First-principles data

Calculations on a neutral Ti self-interstitial in titanium tin platinum sulfide (TiSnPtS$_6$) in Cm (27-atom supercell, referenced to the pure elements) with rVV10 yield a defect formation energy of -1.93 eV. Calculations on W substituting for Hf in hafnium palladium silicide (HfPdSi) in Pnma (W doping level: 6.25%) with r2SCAN yield a lattice constant a of 6.541 Å, a lattice constant b of 3.866 Å, a lattice constant c of 7.543 Å, a mean distance from the doped site to its 15 nearest neighbours of 2.996 Å and a change in volume per atom of -0.799 %. Calculations on lanthanum platinum silicide (LaPt$_2$Si$_2$) in Fmmm with MS0 yield a density of states within about 0.4 eV of the Fermi level of 0.593 states/eV per atom. With r2SCAN, we obtain for strontium silver gallium silicide (SrAg$_2$GaSi) in I4mm a computed band gap of 0.00 eV. Calculations on Li substituting for Nb (7-fold site) in Nb5Se4 in I4/m (1 in 15) with r²SCAN+D3(BJ)-ATM yield a density of states within about 0.4 eV of the Fermi level of 0.431 states/eV per atom. With r2SCAN, we obtain for the (1 0 1) face of Ti-Co-Al compound Ti$_5$Co$_4$Al in P4/mmm (thickness t = 5.7 Å) (remark: doubtful) a surface energy of 2.52 J/m². Calculations on the Nb-V-Mo compound NbVMo$_3$ in Cmcm with SG4 yield a computed band gap of 0.00 eV. With WC, we obtain for a neutral C self-interstitial in Ti$_4$AlSiC$_2$ in P$\bar{6}$m2 (32-atom supercell, referenced to the pure elements) (remark: doubtful: it includes the strain energy of another functional's geometry) a defect formation energy of 1.08 eV. Calculations on Sb substituting for Zn in ZnIn$_3$AsTe$_4$ in P1 (1 in every 4 substituted) with LDA (remark: doubtful: it includes the strain energy of another functional's geometry) yield a substitution energy of 2.23 eV. With r2SCAN, we obtain for a (110) thin film of cesium sodium titanium chloride (Cs$_2$NaTiCl$_6$) (thickness of about 11 Å, with substitution of the outermost Cl by Br) an electron affinity of 4.42 eV. Calculations on the (11-20) surface of MoCo3Si5 in P3m1 (5.7 Å film) with HSE06 yield a work function of 4.84 eV. With optB88-vdW, we obtain for a neutral Sc vacancy (next to 3 Al, 7 Ga and 3 Pt) in Sc2Pt2Ga3Al in Cm (32-atom cell, from the pure elements) (remark: doubtful: it includes the strain energy of another functional's geometry) a defect formation energy of 3.04 eV.